monoclinic Ni5MnO6 (C2/m, monoclinic) by r2SCAN+U -> formation energy -1.35 eV per atom
Cu2CdSiTeS3 (Cm) by r2SCANh -> volume per atom 21.1 Å3/atom
trigonal La6GeTe5 (P-3m1, trigonal), (01-14) face by r²SCAN -> non-dissociative H2 adsorption energy with the r2SCAN functional -0.14 eV
rhombohedral BiAlO3 (R-3, rhombohedral) by r²SCAN -> formation energy -2.27 eV per atom
Al4GeO8 (F-43m) by r²SCAN -> calculated smallest direct band-gap energy Eg,dir 1.66 eV
trigonal Y10Al3Th4N12 (P-3m1, trigonal) by r²SCAN -> B0 140 GPa
Lu3TaV7SiO24 (P1), element: Si by r2SCAN, with a core hole -> site-averaged silicon 2p3/2 XPS binding energy calculated with a core hole 102.13 eV, range of Si 2p3/2 core-level binding energies across sites 0.00 eV
trigonal Na2Zr6O6N3 (P-31m, trigonal) by r²SCAN -> B0 117 GPa
rhombohedral Ni3Cu (R-3m, rhombohedral) by r²SCAN -> density ρ 9.29 g/cm3, energy relative to competing phases 14 meV atom⁻¹, cohesive energy 4.43 eV per atom, electronic density of states at the Fermi level N(EF) 0.95 per eV per atom
monoclinic Cr3Se5 (P2/m, monoclinic) by r²SCAN -> shear elastic modulus 36 GPa, Young's modulus of elasticity 89 GPa
monoclinic Os2Ga5Si (C2/m, monoclinic), (110) face by r²SCAN -> workfunction 4.43 eV
trigonal CaCd2Si2I6F8 (P-3, trigonal), (2-1-13) face by r²SCAN -> surface energy per unit area 0.07 J/m^2
trigonal Li2ThI6 (P321, trigonal) by r2SCAN+rVV10 -> B0 17 GPa
trigonal YAl3S6 (P-31c, trigonal) by r²SCAN -> B0 15 GPa
rhombohedral TiNi3Zn4 (R-3m, rhombohedral) by GGA-PBEsol -> formation energy -0.18 eV per atom
tetragonal W4CoSi (P4/mcc, tetragonal) by r²SCAN -> shear elastic modulus 157 GPa, Young's modulus of elasticity 403 GPa